Calculated properties

Task: estimate the DFT-HSE06 result for Cd2SeS [I-42d].
Answer: theoretical E_g^dir 1.76 eV

Q: What does DFT-HSE06 give for TaO(AsO4) [Pnma]?
A: The theoretical E_g^dir is 4.78 eV, the theoretical band-gap energy (incl. SOC) is 4.72 eV, the density is 5.06 g cm⁻³ and the energy above the lowest-energy combination of other phases is -78 meV per atom.

Task: estimate the DFT-HSE06 result for PmHCl2 [R3m] (remark: 4f levels left out).
Answer: theoretical E_g^dir 5.31 eV and theoretical band-gap energy (incl. SOC) 5.23 eV

Task: estimate the DFT-HSE06 result for Ba2LaTaO6 [C2/m].
Answer: theoretical E_g^dir 5.23 eV, density 7.12 g cm⁻³ and energy above the lowest-energy combination of other phases -14 meV per atom